Calculated properties

crystal; space group; case; functional; surface energy σ [J m-2]
(100)-oriented B3 W4 surface; #7; -; r2SCAN; 3.26
(310)-oriented Ge1 Te4 Tl2 Zn1 surface; #121; -; r2SCAN+rVV10; 0.39
(001)-oriented ordered CdSnAs1.5P0.5 surface; #5; -; r2SCAN+rVV10; 0.72
(01-15)-oriented PuNi3-type PrNi3 surface; -; -; r2SCAN; 1.41
(131)-oriented Al1 C2 Nb4 surface; #63; -; r2SCAN; 2.48
(100)-oriented Hf3 Pb1 surface; #139; -; r2SCAN; 1.56
Hg8Cd7RhO16; C2/m; (130) surface; r2SCAN; 0.53
(001)-oriented Ba3 Mo1 O6 surface; #14; -; r2SCAN; 0.62
(111)-oriented Ge2 Zn2 Zr1 surface; #63; -; r2SCAN; 1.09
Sc2PdCu; P4/mmm; (111) surface; r2SCAN; 1.46
(110)-oriented cubic BaTiO3 surface; #221; -; r2SCAN+rVV10; 1.42
(201)-oriented columbite-type CdTa2O6 surface; -; -; r2SCAN+rVV10; 1.41
B20 FeGe; P213; (201) surface; r2SCAN; 1.17
(112)-oriented Ga4 Ho1 Ni1 surface; #63; NM calculation; r2SCAN; 1.09
(331)-oriented Eu2 H6 Ru1 surface; #225; -; r2SCAN; 0.75
(211)-oriented C15 TaV2 surface; #227; -; LDA; 3.18
(20-25)-oriented Ir3 Ni1 Pr2 surface; #166; NM calculation; r2SCAN; 1.67
(001)-oriented Al8 In3 Sb12 Sc1 surface; #1; -; r2SCAN; 0.66
(130)-oriented ordered MgSe0.8S0.2 surface; #36; -; r2SCAN; 0.53
(111)-oriented Ga3 Ta5 surface; #140; -; r2SCAN; 2.65
(10-1)-oriented C4 Hf1 Nb2 Th1 surface; #10; -; r2SCAN; 1.24
(101)-oriented Cl1 Cu2 Se1 surface; #122; -; r2SCAN+rVV10; 0.39
MgCdZn2O4; I-42m; (110) surface; r2SCAN; 1.16
(110)-oriented As2 Ga2 Sr1 surface; #10; -; r2SCAN; 0.64